Relaxed structures from a DFT study of HCl adsorbed on Al/Co-terminated CoAl(110) precovered with 7.7 Cl per nm²

They can include metastable forms and reference structures, such as a clean host or a free molecule. Learned potentials proposed many of the starting structures, and made any amorphous part.

A slab (Al32Cl8Co32H), relaxed in rev-vdW-DF2 with the first 32 atoms held:
73
Lattice="9.8332 0 0 -3.2777 9.2708 0 0 0 22.5" pbc="T T F"
Al 0 0 6
Co 2.458 0 6
Al 4.917 0 6
Co 7.375 0 6
Co -0.819 2.318 6
Al 1.639 2.318 6
Co 4.097 2.318 6
Al 6.555 2.318 6
Al -1.639 4.635 6
Co 0.819 4.635 6
Al 3.278 4.635 6
Co 5.736 4.635 6
Co -2.458 6.953 6
Al 0 6.953 6
Co 2.458 6.953 6
Al 4.917 6.953 6
Co 0.819 1.159 8.007
Al 3.278 1.159 8.007
Co 5.736 1.159 8.007
Al 8.194 1.159 8.007
Al 0 3.477 8.007
Co 2.458 3.477 8.007
Al 4.917 3.477 8.007
Co 7.375 3.477 8.007
Co -0.819 5.794 8.007
Al 1.639 5.794 8.007
Co 4.097 5.794 8.007
Al 6.555 5.794 8.007
Al -1.639 8.112 8.007
Co 0.819 8.112 8.007
Al 3.278 8.112 8.007
Co 5.736 8.112 8.007
Al 4.921 0.009 10.016
Co 7.351 0.017 10.024
Co -0.799 2.31 10.029
Al 1.639 2.316 9.988
Co 4.092 2.321 10.015
Al 6.549 2.311 10.016
Co 0.803 4.647 10.047
Al 3.28 4.636 9.988
Co 5.761 4.626 10.028
Al 8.193 4.635 9.987
Co 2.473 6.937 10.028
Al 0 6.955 9.987
Al 4.917 6.959 9.991
Co 7.347 6.973 10.039
Co -0.802 9.251 10.028
Al 6.551 9.268 9.991
Co 0.768 1.192 11.871
Co 2.491 3.453 11.885
Co 7.333 3.52 11.89
Co -0.8 5.78 11.864
Co 4.049 5.832 11.871
Co 0.765 8.136 11.89
Co 5.705 8.134 11.914
Co 5.685 1.195 12.027
Al 3.243 1.157 12.097
Al 8.18 1.188 12.085
Al 4.907 3.51 12.097
Al 3.246 8.115 12.085
Al 0 3.489 12.19
Al 1.627 5.79 12.191
Al 6.535 5.826 12.16
Al -1.676 8.121 12.159
Cl 1.704 0.655 13.952
Cl 8.255 3.008 13.964
Cl 1.697 4.013 13.974
Cl 4.865 5.126 13.953
Cl -1.654 6.382 13.954
Cl 1.551 7.436 13.965
Cl 5.051 8.593 14.111
Cl 5.622 1.24 14.367
H 6.709 0.471 14.604

A slab (Al32Cl8Co32H), relaxed in rev-vdW-DF2 with the first 32 atoms held:
73
Lattice="9.8332 0 0 -3.2777 9.2708 0 0 0 22.5" pbc="T T F"
Al 0 0 6
Co 2.458 0 6
Al 4.917 0 6
Co 7.375 0 6
Co -0.819 2.318 6
Al 1.639 2.318 6
Co 4.097 2.318 6
Al 6.555 2.318 6
Al -1.639 4.635 6
Co 0.819 4.635 6
Al 3.278 4.635 6
Co 5.736 4.635 6
Co -2.458 6.953 6
Al 0 6.953 6
Co 2.458 6.953 6
Al 4.917 6.953 6
Co 0.819 1.159 8.007
Al 3.278 1.159 8.007
Co 5.736 1.159 8.007
Al 8.194 1.159 8.007
Al 0 3.477 8.007
Co 2.458 3.477 8.007
Al 4.917 3.477 8.007
Co 7.375 3.477 8.007
Co -0.819 5.794 8.007
Al 1.639 5.794 8.007
Co 4.097 5.794 8.007
Al 6.555 5.794 8.007
Al -1.639 8.112 8.007
Co 0.819 8.112 8.007
Al 3.278 8.112 8.007
Co 5.736 8.112 8.007
Co 7.355 0.015 10.036
Co -0.802 2.314 10.042
Al 1.633 2.315 9.98
Co 4.077 2.326 10.031
Al 6.557 2.321 10.011
Al -1.627 4.646 10.021
Co 0.807 4.644 10.037
Al 3.286 4.63 9.988
Co 5.759 4.625 10.039
Al 0 6.95 9.981
Co 2.47 6.939 10.004
Al 4.915 6.953 9.993
Co 7.364 6.962 10.009
Co -0.806 9.264 10.03
Al 1.628 9.267 10.003
Al 6.545 9.268 9.993
Co 5.742 1.117 11.912
Co 0.753 1.196 11.87
Co 2.476 3.427 11.87
Co 7.342 3.522 11.926
Co 4.051 5.821 11.892
Co 0.777 8.065 11.909
Co 5.729 8.081 11.91
Co -0.822 5.9 11.95
Al 4.906 3.469 12.136
Al 1.686 5.756 12.091
Al 6.566 5.806 12.134
Al 3.246 8.104 12.109
Al -1.7 8.157 12.089
Al 3.266 1.145 12.177
Al 8.176 1.175 12.17
Al -0.023 3.509 12.189
Cl 0.284 6.793 13.805
Cl 1.485 0.419 13.944
Cl 4.886 5.12 13.939
Cl 4.851 1.452 14.009
Cl 8.081 2.894 14.01
Cl 1.645 3.801 13.965
Cl 4.799 8.546 14
H 6.359 7.419 15.594
Cl 7.3 6.707 16.137

A slab (Al32Cl8Co32H), relaxed in rev-vdW-DF2 with the first 32 atoms held:
73
Lattice="9.8332 0 0 -3.2777 9.2708 0 0 0 22.5" pbc="T T F"
Al 0 0 6
Co 2.458 0 6
Al 4.917 0 6
Co 7.375 0 6
Co -0.819 2.318 6
Al 1.639 2.318 6
Co 4.097 2.318 6
Al 6.555 2.318 6
Al -1.639 4.635 6
Co 0.819 4.635 6
Al 3.278 4.635 6
Co 5.736 4.635 6
Co -2.458 6.953 6
Al 0 6.953 6
Co 2.458 6.953 6
Al 4.917 6.953 6
Co 0.819 1.159 8.007
Al 3.278 1.159 8.007
Co 5.736 1.159 8.007
Al 8.194 1.159 8.007
Al 0 3.477 8.007
Co 2.458 3.477 8.007
Al 4.917 3.477 8.007
Co 7.375 3.477 8.007
Co -0.819 5.794 8.007
Al 1.639 5.794 8.007
Co 4.097 5.794 8.007
Al 6.555 5.794 8.007
Al -1.639 8.112 8.007
Co 0.819 8.112 8.007
Al 3.278 8.112 8.007
Co 5.736 8.112 8.007
Co 7.353 0.01 10.039
Al 9.825 0.005 9.987
Co -0.799 2.31 10.031
Al 1.645 2.321 9.98
Co 4.08 2.321 10.042
Al 6.554 2.315 10.011
Al -1.628 4.639 10.002
Co 0.806 4.642 10.031
Al 3.289 4.638 9.994
Co 5.757 4.62 10.036
Co 2.469 6.944 10.009
Al 0.001 6.957 9.981
Al 4.919 6.953 9.993
Co 7.363 6.967 10.004
Co -0.807 9.263 10.037
Al 1.628 9.26 10.021
Co 5.77 1.114 11.926
Co 0.804 1.208 11.87
Co 2.526 3.44 11.871
Co 7.372 3.518 11.912
Co -0.775 5.84 11.908
Co 4.107 5.825 11.911
Co 5.783 8.086 11.892
Co 0.824 8.006 11.95
Al 8.206 1.166 12.133
Al 1.701 5.749 12.09
Al 6.589 5.801 12.109
Al -1.686 8.149 12.089
Al 3.268 8.1 12.133
Al 3.302 1.125 12.187
Al 0.014 3.49 12.177
Al 4.936 3.46 12.171
Cl -0.289 7.117 13.803
Cl 1.802 4.224 13.945
Cl 4.954 8.796 13.938
Cl 1.643 0.845 13.965
Cl 5.041 1.754 14.01
Cl 8.268 3.201 14.009
Cl 5.043 5.37 14
H 3.471 6.5 15.597
Cl 2.527 7.213 16.133

A slab (Al32Cl8Co32H), relaxed in rev-vdW-DF2 with the first 32 atoms held:
73
Lattice="9.8332 0 0 -3.2777 9.2708 0 0 0 22.5" pbc="T T F"
Al 0 0 6
Co 2.458 0 6
Al 4.917 0 6
Co 7.375 0 6
Co -0.819 2.318 6
Al 1.639 2.318 6
Co 4.097 2.318 6
Al 6.555 2.318 6
Al -1.639 4.635 6
Co 0.819 4.635 6
Al 3.278 4.635 6
Co 5.736 4.635 6
Co -2.458 6.953 6
Al 0 6.953 6
Co 2.458 6.953 6
Al 4.917 6.953 6
Co 0.819 1.159 8.007
Al 3.278 1.159 8.007
Co 5.736 1.159 8.007
Al 8.194 1.159 8.007
Al 0 3.477 8.007
Co 2.458 3.477 8.007
Al 4.917 3.477 8.007
Co 7.375 3.477 8.007
Co -0.819 5.794 8.007
Al 1.639 5.794 8.007
Co 4.097 5.794 8.007
Al 6.555 5.794 8.007
Al -1.639 8.112 8.007
Co 0.819 8.112 8.007
Al 3.278 8.112 8.007
Co 5.736 8.112 8.007
Al 1.643 2.322 9.984
Co 4.113 2.309 10.036
Al 6.559 2.326 10
Co 9.001 2.322 10.016
Al -1.64 4.639 9.96
Co 0.83 4.637 10.012
Al 3.277 4.641 10.005
Co 5.726 4.649 10.02
Co -2.454 6.948 10.03
Al -0.004 6.949 10.033
Co 2.44 6.957 10.031
Al 4.904 6.958 9.995
Co -0.833 9.27 10.034
Al 1.636 9.265 10.03
Co 4.107 9.267 10.032
Al 6.548 9.266 9.976
Co 0.847 1.119 11.845
Co 5.697 1.237 11.919
Co 2.407 3.507 11.891
Co 7.386 3.56 11.877
Co -0.871 5.713 11.914
Co 3.983 5.878 11.913
Co 5.68 8.178 11.878
Co 0.799 8.092 11.998
Al 3.27 1.158 12.13
Al 0.02 3.442 12.073
Al 4.913 3.517 12.127
Al 6.473 5.846 12.1
Al 3.247 8.154 12.139
Al 8.17 1.213 12.153
Al 1.585 5.782 12.233
Al -1.636 8.083 12.164
Cl 8.082 4.713 13.795
Cl -0.018 1.85 13.909
Cl 3.098 2.619 13.946
Cl 4.863 5.23 13.908
Cl 6.661 7.868 13.943
Cl 6.547 0.624 13.978
Cl 0.237 8.409 14.192
H 0.924 6.752 14.896
Cl 1.551 5.555 14.987

A slab (Al32Cl8Co32H), relaxed in rev-vdW-DF2 with the first 32 atoms held:
73
Lattice="9.8332 0 0 -3.2777 9.2708 0 0 0 22.5" pbc="T T F"
Al 0 0 6
Co 2.458 0 6
Al 4.917 0 6
Co 7.375 0 6
Co -0.819 2.318 6
Al 1.639 2.318 6
Co 4.097 2.318 6
Al 6.555 2.318 6
Al -1.639 4.635 6
Co 0.819 4.635 6
Al 3.278 4.635 6
Co 5.736 4.635 6
Co -2.458 6.953 6
Al 0 6.953 6
Co 2.458 6.953 6
Al 4.917 6.953 6
Co 0.819 1.159 8.007
Al 3.278 1.159 8.007
Co 5.736 1.159 8.007
Al 8.194 1.159 8.007
Al 0 3.477 8.007
Co 2.458 3.477 8.007
Al 4.917 3.477 8.007
Co 7.375 3.477 8.007
Co -0.819 5.794 8.007
Al 1.639 5.794 8.007
Co 4.097 5.794 8.007
Al 6.555 5.794 8.007
Al -1.639 8.112 8.007
Co 0.819 8.112 8.007
Al 3.278 8.112 8.007
Co 5.736 8.112 8.007
Al 4.914 0.014 10.012
Co 7.35 0.017 10.006
Al 9.829 0.001 9.988
Co -0.808 2.312 10.015
Al 1.639 2.319 9.999
Co 4.091 2.322 10.041
Al 6.541 2.315 10.011
Co 0.807 4.644 10.005
Al 3.276 4.635 9.998
Co 5.752 4.63 10.04
Al 8.187 4.635 9.993
Co 2.468 6.945 10.017
Al -0.001 6.96 9.993
Al 4.914 6.957 9.988
Co -0.809 9.258 10.04
Co 7.351 6.97 10.051
Co 0.736 1.195 11.877
Co 7.298 3.529 11.893
Co 2.342 3.558 11.911
Co -0.817 5.792 11.881
Co 4.033 5.858 11.875
Co 5.681 8.15 11.893
Co 0.743 8.168 11.895
Co 5.685 1.195 11.998
Al 3.219 1.195 12.131
Al 8.154 1.197 12.065
Al -0.037 3.499 12.123
Al 4.862 3.519 12.13
Al 1.604 5.822 12.127
Al 3.229 8.137 12.071
Al 6.532 5.841 12.186
Al -1.689 8.119 12.19
Cl 1.449 0.417 13.944
Cl 3.141 2.977 13.936
Cl 8.329 3.015 13.948
Cl 5.005 5.416 13.938
Cl -1.589 6.33 13.971
Cl 1.561 7.365 13.951
Cl 5.016 8.595 14.104
Cl 5.681 1.199 14.327
H 6.784 0.413 14.522
